At the r2SCAN level, Al2IrO6 (space group P42/mnm) (remark: only rough, in a semimetal) shows an E_p,mid/E_p,max of the three principal plasma energies of 0.93.
At the r2SCAN level, Sn4As3Se (space group I4/mmm) shows a B_0 of 66 GPa.